With RPBE//rev-vdW-DF2, we obtain for adsorbed B atom on B-precovered Mo(321), precoverage 16.2 × 10¹⁴ cm⁻² (surface cell area 1.11 nm²) (remark: the same calculation in rev-vdW-DF2 missed its lab check on clean surfaces; the search may have missed a lower arrangement of the layer) a ΔE_form (ref. BH₃(g) and H₂(g)) of -0.89 eV and a shift in adsorption energy vs. the clean surface (positive if weaker) of 0.22 eV.
With DFT (PBEsol), we obtain for a single Ir adatom at an A step (with a square microfacet) of Re(0001) (remark: the same calculation in r2SCAN+rVV10 missed its lab check on metal adatoms) an adsorption energy at the base of the step, with respect to an isolated atom (negative means binding) of -8.993 eV.
Calculations on a wurtzite-phase ZnO (0001) layer between two grounded Ti (0001) contacts (8 cation layers, hexagonal close-packed Ti strained to fit the film, single ferroelectric domain) with HSE06 band edges on the r2SCAN+rVV10 line-up (remark: this method missed its lab check; an electrode reconstructed; an interface reacted; carriers spilled into the film in r2SCAN+rVV10, so barriers and fields reflect a pinned band edge, not the interface) yield a φ_Bn at the interface where P points from the electrode into the film of -0.43 eV, an electron Schottky barrier height with polarization pointing toward the interface of 0.25 eV, a hole SBH at the interface on the tail side of the polarization vector of 2.98 eV and a Φ_p (P pointing toward the interface) of 2.29 eV.
Calculations on the reaction Ir(MeCp)(chd)* → Ir(cyclo[C(CH2)CHCHCHCH])(chd)* + H* on Ir(100) (chd: 1,3-cyclohexadiene) with RPBE//rev-vdW-DF2 (remark: this method puts whole depositions too far uphill; an adsorbate's ring lies on the surface, and has nearly left its metal) yield a reaction energy relative to isolated adsorbed species, without coadsorbate interactions of -0.93 eV.
Calculations on As on O's site in MgO (Fm-3m) (neutral, 1 unpaired electron) with r2SCAN + T-matrix (remark: not checked against measurements; leaves out scattering by the defect's spin or reorientation) yield a lowest phonon resonance frequency (sharp or broad resonance) in the scattering phase shifts of 4.5 THz.
With HSE06 ΔSCF, we obtain for an In atom (bonded to 4 O at 2.03 to 2.22 Å; 2.9 Å from the defect's centre; 5.7 Å into the amorphous InGaZnO4 from the other interface) at an O vacancy with added Cl (charge +1; 6.4 Å into the amorphous InGaZnO4 from the interface) in a stack of amorphous InGaZnO₄ capped with amorphous SiO₂ (model no. 2) (remark: atoms' shifts narrowly missed their lab check; one small model of the interface; includes a wider rearrangement of the stack) an In 3d binding energy shift relative to the average inside the defect-free amorphous InGaZnO₄ of 0.28 eV.
With rev-vdW-DF2, we obtain for the reaction iPr-dad* → CH3CH(CH2)NCHCHNCH(CH3)CH3* + H* on Al-terminated NiAl(100) (iPr-dad: 1,4-diisopropyl-1,4-diazabutadiene) (remark: not checked against measurements) a reaction energy relative to isolated adsorbed species, without coadsorbate interactions of -0.58 eV.
With binary-encounter-Bethe (BEB) theory on Hartree-Fock orbitals with an ωB97M-V threshold, we obtain for gaseous Ni(allyl)2 (name: bis(allyl)nickel) (remark: not checked against measurements) a total ionisation cross section σ_ion for 8 eV electrons of 0.0562 Å², a total ionisation cross section σ_ion for 10 eV electrons of 0.634 Å² and a total ionisation cross section σ_ion for 12 eV electrons of 1.47 Å².
Calculations on an O atom (bonded to 4 In; 3.46 Å from the defect) at interstitial H (charge -1; as a hydroxyl; nearest metals In at 2.6 Å, In at 2.7 Å, In at 2.8 Å, In at 3.5 Å and In at 3.6 Å) in amorphous In₂O₃ (a-In₂O₃) with HSE06 on r2SCAN geometries (remark: such values missed their lab check; a learned potential made the glass; the structure isn't a minimum in HSE06; it may ionize in a larger cell; metals trap two of the electrons, and in HSE06 such forms are almost never as stable as charge +1; includes a lasting rearrangement of the glass) yield a NQCC C_Q for ¹⁷O of 1.29 MHz.
With hybrid DFT (HSE06), we obtain for Be on Al's site next to Zn on Al's site in wurtzite AlN (P63mc) (charge +1, spin 3/2, about Cs symmetry, nucleus: N with 3 Al at 1.90 to 1.93 Å and 1 Zn at 2.11 Å, 5.29 Å from the atom with the most spin) (remark: a lower, rearranged state exists; a state with opposed spins is lower; the ground state is unsure) a p-orbital spin population in the atom's PAW sphere of 0.373 electrons.
With HSE06 on r2SCAN geometries, we obtain for an O atom (bonded to 2 In and 1 Zn; 3.39 Å from the defect) at two interstitial H from a split H2 (charge 0; as one H on metal and a hydroxyl; the metals nearest to either H are Zn at 1.7 Å, Zn at 1.8 Å, In at 2.7 Å, Zn at 2.7 Å and Zn at 2.7 Å) in a-In–Ga–Zn–O with cation ratio In:Ga:Zn = 5:1:6 (remark: such values missed their lab check; a learned potential made the glass) a NQCC C_Q for ¹⁷O of 5.67 MHz.
With hybrid DFT (HSE06), we obtain for an N vacancy near the interface of SiO2 on Si3N4 (model 2) (6.3 Å into the amorphous Si3N4 from interface 2, at a site bonded to 3 Si) (remark: one site in one model; this method missed its lab check; includes rebonding) an optical (vertical) transition level ε_opt(+2→+1) with respect to the valence band maximum of amorphous Si₃N₄ of 3.11 eV, a structural relaxation energy after vertical charging, q = +2 to q = +1 of 1.99 eV, an optical (vertical) transition level ε_opt(+1→+2) with respect to the valence band maximum of amorphous Si₃N₄ of -1.00 eV, a structural relaxation energy after vertical charging, q = +1 to q = +2 of 2.12 eV and a ΔQ between the relaxed geometries of charge states +2 and +1 of 13.8 amu^½ Å.
With PBE0-D3(BJ)//ωB97X-D3(BJ), we obtain for the gas-phase dissociative ionization e⁻ + TeMe(NEt2) → TeMe⁺ + NEt2 + 2 e⁻ (remark: not checked against measurements) a thermochemical threshold E_th(0 K) of 9.92 eV.
Calculations on an oxygen vacancy near the a-SiO₂/β-Ga₂O₃(-201) interface (3.1 Å into the amorphous SiO2 from interface 2, at a site bonded to 2 Si, Fermi level at the VBM of β-Ga2O3, against O2 molecules) with hybrid DFT (HSE06) (remark: one site in one model; not checked against measurements) yield a defect formation energy in charge state 0 of 5.23 eV.
With r2SCAN+rVV10, we obtain for a surface O atom (bonded to 2 Cu, and to C of the adsorbate; 0.1 Å above the adsorbate-free surface's top heavy atom) beside intact adsorbed Mo(CO)6 on clean (111)-oriented Cu₂O surface (coverage 0.81 × 10¹⁴ cm⁻²) (remark: another termination may be more stable; the surface is metastable, as it has a lower form; partly dissociated, with a bond stretched by over 18%; includes a rearrangement of the slab; a bond of the surface opens) an O-Cu bond length (min) of 1.83 Å, a longest O-Cu bond distance of 2.11 Å and a surface–adsorbate O–C bond length of 1.32 Å.
With r2SCAN+rVV10 on rescaled r2SCAN geometries, we obtain for He trapped at a vacancy in cubic Pt (Fm-3m) (remark: not checked against measurements; run without spin, though r2SCAN would give the crystal moments) a log10 of the vacancy concentration per host atom required to trap 50% of the He at 100 °C of -52.2, a log10 of the vacancy concentration per host atom required to trap 50% of the He at 400 °C of -28.6 and a log10 of the vacancy concentration per host atom required to trap 50% of the He at 800 °C of -17.7.